DFT results

r2SCAN+rVV10 run on Zn2Sn2Sb3As [C2], (100) facet finished: surface energy per unit area = 0.69 J/m²
DFT (r2SCAN) run on Hf15RuO32 [P1], (1-10) surface (remark: may be polar) finished: surface energy per unit area = 1.74 J/m²
DFT (r2SCAN) run on rock-salt indium phosphide, (210) facet finished: surface energy per unit area = 0.58 J/m² [measured: InP (F-43m): surface energy 0.86 J/m² ((110) face, fracture surface energy)]
DFT (r2SCAN) run on Hf2ZrO [Cc], (30-1) surface finished: surface energy per unit area = 2.08 J/m²
r2SCAN+rVV10 run on Cd2Sn2SbAs3 [C2], (20-1) facet finished: surface energy per unit area = 0.70 J/m²
DFT (r2SCAN) run on Sr2Rh2Sb [C2/c], (11-1) surface finished: surface energy per unit area = 0.78 J/m²
DFT (r2SCAN) run on LaNiAs [P63/mmc], (10-12) surface, no spin finished: surface energy per unit area = 1.19 J/m²
r2SCAN+rVV10 run on ZrCuSn [Pnma], (013) facet finished: surface energy per unit area = 1.75 J/m²
r2SCAN+U run on CsFeSiO4 [Pna2_1], (100) facet finished: surface energy per unit area = 0.51 J/m²
r2SCAN+rVV10 run on BiSc3Te2 [R-3m], (01-15) surface finished: surface energy per unit area = 0.84 J/m²
r2SCAN+rVV10 run on Sc2Al [P6_3/mmc], (21-30) facet finished: surface energy per unit area = 1.56 J/m²
DFT (r2SCAN) run on Hf3Sn [I4/mmm], (112) facet finished: surface energy per unit area = 1.57 J/m²
DFT (r2SCAN) run on β-lithium aluminide, (111) facet finished: surface energy per unit area = 0.74 J/m²
DFT (r2SCAN) run on Pd3Ag4 [Immm], (017) facet finished: surface energy per unit area = 1.17 J/m²
DFT (r2SCAN) run on HfTi2AlN [Cmcm], (011) surface finished: surface energy per unit area = 2.17 J/m²
DFT (r2SCAN) run on SnB2O3F2 [P31m], (10-11) surface finished: surface energy per unit area = 0.63 J/m²
r2SCAN+rVV10 run on In2BiTe [R-3m], (10-17) facet finished: surface energy per unit area = 0.48 J/m²
DFT (r2SCAN) run on Sc2NiSi3 [Amm2], (102) surface, no spin finished: surface energy per unit area = 0.08 J/m²
r2SCAN+rVV10 run on LuB12 [Fm-3m], (111) surface finished: surface energy per unit area = 3.37 J/m²
DFT (r2SCAN) run on AgMg2F5 [Cmcm], (100) surface finished: surface energy per unit area = 0.63 J/m²
DFT (r2SCAN) run on K5CuSb2 [R-3m], (10-14) facet (remark: perhaps lowered by a distortion) finished: surface energy per unit area = 0.34 J/m²
DFT (LDA) run on MgZr4N5 [I4/m], (100) facet finished: surface energy per unit area = 2.35 J/m²
DFT (r2SCAN) run on InNbO3 [Fd-3m], (111) facet finished: surface energy per unit area = 0.78 J/m²
DFT (r2SCAN) run on HfIr2 [I4_1/amd], (118) facet finished: surface energy per unit area = 2.71 J/m²
r2SCAN+U run on Li2Mn2Si2O7 [Ama2], (110) facet finished: surface energy per unit area = 1.02 J/m²
DFT (r2SCAN) run on Fe6CoSi [P4/mmm], (111) facet finished: surface energy per unit area = 2.45 J/m²
DFT (r2SCAN) run on HfSi2O6 [C2/c], (11-1) surface finished: surface energy per unit area = 1.07 J/m²
DFT (r2SCAN) run on ordered Ba0.2Sr0.8O [C2/m], (101) facet finished: surface energy per unit area = 0.55 J/m²
DFT (r2SCAN) run on Y8Sc7CrO24 [P-1], (201) surface finished: surface energy per unit area = 1.44 J/m²
DFT (r2SCAN) run on BaCu2SnS4 [P3121], (11-20) surface (remark: may be polar) finished: surface energy per unit area = 0.54 J/m²
DFT (r2SCAN) run on Zn8Ge4Si4BiP15 [P1], (1-31) surface finished: surface energy per unit area = 0.87 J/m²
r2SCAN+rVV10 run on pyrite-type magnesium fluoride, (221) facet finished: surface energy per unit area = 0.99 J/m²